Calculated properties

crystal & system & functional & remark & result \\
\hline
Si–Si bond scission by NH$_2$O⁻ in water for the silicon model cluster SiH$_2$(OH)–SiH$_3$ & 3 additional explicit water molecules, 1 M etchant, associative mechanism & ωB97M-V/C-PCM//B3LYP-D4 & this method missed its lab check & Gibbs energy of the reactant complex relative to the separated reactants (25 °C) -24.6 kJ/mol; Gibbs energy of the first transition state relative to the separated reactants (Si-O forms, 25 °C) 5.7 kJ/mol; Gibbs energy of the first intermediate relative to the separated reactants (adduct, 25 °C) -13.7 kJ/mol; Gibbs energy of the second transition state relative to the separated reactants (Si-Si breaks, 25 °C) 0.6 kJ/mol; Gibbs energy of the second intermediate relative to the separated reactants (with the bond broken and a new group on the center, 25 °C) -22.4 kJ/mol; Gibbs energy of the third transition state relative to the separated reactants (H transfer, 25 °C) -13.3 kJ/mol \\
aqueous Al-N scission with OH⁻ as the etching species (Al(NH$_2$)$_2$(NH$_3$)-NHAl(NH$_2$)$_2$(NH$_3$) cluster for AlN) & 3 extra explicit H2O, [etchant] = 1 M, hydrolysis pathway & PBE0-D3(BJ)/SMD//B3LYP-D4 & this method missed its lab check; a structure keeps a stray imaginary mode; includes the metal's uptake of water; the metal may hold too few waters; forms with a further bridge, which can be much lower, were left out & Gibbs energy of the reactant complex relative to the separated reactants (25 °C) -110.5 kJ/mol \\
the aqueous cleavage of the Ta-O bond of TaO(OH)2-OTaO(OH)2 (a cluster model of Ta2O5) by H3PO4 & no further explicit waters, etchant at 1 mol/L, a path on which the metal first binds the new group & ωB97M-V/C-PCM//B3LYP-D4 & this method missed its lab check; includes the metal's uptake of water; the metal may hold too few waters; forms with a further bridge, which can be much lower, were left out & Gibbs energy of the reactant complex relative to the separated reactants (25 °C) -13.5 kJ/mol; Gibbs energy of the first transition state relative to the separated reactants (Ta-O forms, 25 °C) -16.6 kJ/mol; Gibbs energy of the first intermediate relative to the separated reactants (with the bond whole and a new group other than water on the metal, 25 °C) -62.8 kJ/mol; Gibbs energy of the second transition state relative to the separated reactants (Ta-O forms, 25 °C) -61.6 kJ/mol; Gibbs energy of the second intermediate relative to the separated reactants (with the bond whole and a new group other than water on the metal, 25 °C) -91.8 kJ/mol; Gibbs energy of the third transition state relative to the separated reactants (Ta-O breaks, 25 °C) -15.2 kJ/mol \\
the aqueous cleavage of the Si-N bond of Si(NH2)3-NH2 (a cluster model of silicon nitride) by water & 4 further explicit waters, in pure water, associative path & ωB97M-V/C-PCM//B3LYP-D4 & this method missed its lab check & Gibbs energy of the reactant complex relative to the separated reactants (25 °C) 22.6 kJ/mol; Gibbs energy of the first transition state relative to the separated reactants (Si-O forms, 25 °C) 84.7 kJ/mol; Gibbs energy of the first intermediate relative to the separated reactants (adduct, 25 °C) 10.4 kJ/mol; Gibbs energy of the second intermediate relative to the separated reactants (adduct, 25 °C) 12.8 kJ/mol; Gibbs energy of the second transition state relative to the separated reactants (Si-N breaks, 25 °C) 7.4 kJ/mol; Gibbs energy of the product complex relative to the separated reactants (25 °C) -53.1 kJ/mol \\
breaking of the silicon-silicon bond in Si(SiH$_3$)F$_2$-SiH$_3$ (a molecular model of silicon) by the F⁻ ion in water & 4 additional explicit water molecules, 1 M etchant, associative mechanism & ωB97M-V/SMD//B3LYP-D4 & this method missed its lab check & Gibbs energy of the reactant complex relative to the separated reactants (25 °C) 20.2 kJ/mol; Gibbs energy of the first intermediate relative to the separated reactants (adduct, 25 °C) -14.6 kJ/mol; Gibbs energy of the second intermediate relative to the separated reactants (with the bond broken and a new group on the center, 25 °C) 39.7 kJ/mol; Gibbs energy of the third transition state relative to the separated reactants (Si-O forms and 2 H transfers, 25 °C) 46.9 kJ/mol; Gibbs energy of the product complex relative to the separated reactants (25 °C) -138.3 kJ/mol \\
aqueous cleavage of the Si-C bond of Si(OH)2-CH2 in the ring Si(OH)2CH2(SiH2CH2) (a cluster model of SiC or SiCO) by acid hydrolysis with H3O⁺ & 3 extra explicit H2O, [etchant] = 1 M, direct route, no adduct & DLPNO-CCSD(T)/CBS//B3LYP-D4 plus ωB97M-V/SMD solvation & this method missed its lab check; probably too high, as the hydronium must stay beside the bond & Gibbs energy of the reactant complex relative to the separated reactants (25 °C) 36.5 kJ/mol; Gibbs energy of the transition state relative to the separated reactants (Si-O forms, Si-C breaks and H transfer, 25 °C) 122.3 kJ/mol; Gibbs energy of the product complex relative to the separated reactants (25 °C) -127.1 kJ/mol \\
B-O bond-breaking reaction in wet etching of borosilicate glass (modeled as a B(OH)$_2$-OSi(OH)$_3$ cluster) by aqueous HF & 1 extra explicit H2O, 1 M etchant, associative mechanism & ωB97M-V/C-PCM//B3LYP-D4 & this method missed its lab check & Gibbs energy of the reactant complex relative to the separated reactants (25 °C) 19.6 kJ/mol; Gibbs energy of the first transition state relative to the separated reactants (B-F forms and H transfer, 25 °C) 59.7 kJ/mol; Gibbs energy of the first intermediate relative to the separated reactants (adduct, 25 °C) 65.7 kJ/mol; Gibbs energy of the second transition state relative to the separated reactants (H transfer, 25 °C) 76.9 kJ/mol; Gibbs energy of the second intermediate relative to the separated reactants (adduct, 25 °C) 17.5 kJ/mol; Gibbs energy of the third transition state relative to the separated reactants (2 H transfers, 25 °C) 57.9 kJ/mol \\
aqueous reaction SiF$_3$-N(SiH$_3$)$_2$ + OH⁻ (Si–N scission, SiN_x cluster model) & without additional explicit water molecules, etchant 1 mol L⁻¹, associative route & DLPNO-CCSD(T)/CBS//B3LYP-D4 plus ωB97M-V/SMD solvation & this method missed its lab check; with so few waters the separated reactants lie too high, so the etchant seems too reactive & Gibbs energy of the reactant complex relative to the separated reactants (25 °C) 17.2 kJ/mol; Gibbs energy of the intermediate relative to the separated reactants (adduct, 25 °C) -129.0 kJ/mol; Gibbs energy of the second transition state relative to the separated reactants (Si-N breaks and H transfer, 25 °C) -34.3 kJ/mol; Gibbs energy of the product complex relative to the separated reactants (25 °C) -110.4 kJ/mol \\
H$_3$PO$_4$-mediated Si–N bond cleavage in the Si(NH$_2$)$_3$-NH$_2$ cluster model of SiN_x in water & 4 additional explicit water molecules, 1 M etchant, associative mechanism & r2SCAN-D4/SMD//B3LYP-D4 & this method missed its lab check & Gibbs energy of the reactant complex relative to the separated reactants (25 °C) -19.4 kJ/mol; Gibbs energy of the first transition state relative to the separated reactants (Si-O forms, 25 °C) 1.1 kJ/mol; Gibbs energy of the first intermediate relative to the separated reactants (adduct, 25 °C) -37.4 kJ/mol; Gibbs energy of the second transition state relative to the separated reactants (3 H transfers, 25 °C) -41.9 kJ/mol; Gibbs energy of the second intermediate relative to the separated reactants (adduct, 25 °C) -91.0 kJ/mol; Gibbs energy of the third intermediate relative to the separated reactants (adduct, 25 °C) -83.1 kJ/mol \\
Y-O bond breaking by H2O in the water-solvated YCl$_2$(H$_2$O)-OY(OH)$_2$(H$_2$O) cluster model of Y$_2$O$_3$ & +3 explicit H2O, pure H2O, hydrolysis & PBE0-D3(BJ)/SMD//B3LYP-D4 & this method missed its lab check; includes the metal's uptake of water; the metal may hold too few waters; forms with a further bridge, which can be much lower, were left out & Gibbs energy of the reactant complex relative to the separated reactants (25 °C) -83.8 kJ/mol \\
aqueous cleavage of the Si-B bond of SiF3-BH3⁻ (a cluster model of boron-doped silicon) by F⁻ & 3 additional explicit water molecules, 1 M etchant, associative mechanism & ωB97M-V/C-PCM//B3LYP-D4 & this method missed its lab check; continuum solvation is poor at so high a charge & Gibbs energy of the reactant complex relative to the separated reactants (25 °C) 46.4 kJ/mol; Gibbs energy of the first transition state relative to the separated reactants (Si-O forms and H transfer, 25 °C) 94.6 kJ/mol; Gibbs energy of the first intermediate relative to the separated reactants (adduct, 25 °C) 87.3 kJ/mol; Gibbs energy of the second transition state relative to the separated reactants (H transfer, 25 °C) 137.4 kJ/mol; Gibbs energy of the second intermediate relative to the separated reactants (adduct, 25 °C) 21.6 kJ/mol; Gibbs energy of the third transition state relative to the separated reactants (Si-F forms and Si-B breaks, 25 °C) 70.8 kJ/mol \\
the aqueous cleavage of the Si-F bond of Si(OH)3-F by water & 6 further explicit waters, in pure water, associative path & r2SCAN-D4/SMD//B3LYP-D4 & this method missed its lab check & Gibbs energy of the reactant complex relative to the separated reactants (25 °C) -5.8 kJ/mol; Gibbs energy of the first transition state relative to the separated reactants (Si-O forms, 25 °C) 29.8 kJ/mol; Gibbs energy of the first intermediate relative to the separated reactants (adduct, 25 °C) 23.6 kJ/mol; Gibbs energy of the second intermediate relative to the separated reactants (adduct, 25 °C) 33.6 kJ/mol; Gibbs energy of the third transition state relative to the separated reactants (Si-F breaks, 25 °C) 54.3 kJ/mol; Gibbs energy of the product complex relative to the separated reactants (25 °C) 11.6 kJ/mol \\